Calculated properties

Task: estimate the r2SCAN result for Sr2Pd12Si7 (P-6).
Answer: magnetic moment 0.00 μ_B/atom

Task: estimate the PBEsol result for TaNiGe (Pnma).
Answer: magnetic moment 0.00 μ_B/atom

Q: What does r2SCAN+rVV10 give for Sr2ZnGe2O7 (P-42_1m)?
A: The magnetic moment is 0.00 μ_B/atom.

Task: estimate the r2SCAN+rVV10 result for AgZnGaSe3 (C222_1).
Answer: magnetic moment 0.00 μ_B/atom

Q: What does r2SCANh give for ordered BeCdSn2As0.125P3.875 (P1)?
A: The magnetic moment is 0.00 μ_B/atom.

Task: estimate the r2SCAN result for Ruddlesden-Popper Sr3Fe2O6.
Answer: magnetic moment 0.00 μ_B/atom

Task: estimate the r2SCAN+rVV10 result for Sr2Ca2P2O (I4/mmm).
Answer: magnetic moment 0.00 μ_B/atom

Task: estimate the r2SCAN+rVV10 result for ScTiSb (P4/nmm).
Answer: magnetic moment 0.00 μ_B/atom

Q: What does r2SCAN give for Sr2PtTe (Fm-3m)?
A: The magnetic moment is 0.00 μ_B/atom.

Task: estimate the r2SCAN+rVV10 result for CuMg2GaSe4 (I-42m).
Answer: magnetic moment 0.00 μ_B/atom

Task: estimate the r2SCAN+rVV10 result for BaUO3 (Pnma) (remark: the magnetic order is undecided).
Answer: magnetic moment 0.40 μ_B/atom

Task: estimate the r2SCAN result for Ca4RuN4 (P-1).
Answer: magnetic moment 0.00 μ_B/atom

Task: estimate the r2SCAN result for Na2Cu2ThS4 (C2/m).
Answer: magnetic moment 0.00 μ_B/atom

Task: estimate the r2SCAN+rVV10 result for Sc6Ga2O (Fm-3m).
Answer: magnetic moment 0.40 μ_B/atom

Q: What does r2SCAN+rVV10 give for SrLaPd (Cmcm)?
A: The magnetic moment is 0.00 μ_B/atom.

Task: estimate the r2SCAN result for ThRh2In (P63/mmc).
Answer: magnetic moment 0.00 μ_B/atom